Simulation summary

MgWS4 (space group C2/c) / r2SCAN+rVV10 / lowest optical phonon at the zone centre (negative if imaginary): -33.26 cm⁻¹